polar orthorhombic (Pca21) HfO2 with La on 6.25% of the cation sites and V on 6.25% of the cation sites, stress-free, one quasi-random Hf28La2V2O64 cell, uniform polarization reversal through the tetragonal structure
functional: r2SCAN+rVV10
remark: the tetragonal structure is distorted
mean displacement of the anion sublattice relative to the cation sublattice: 0.477 Å
Z* of an anion averaged over its travel: -1.94 e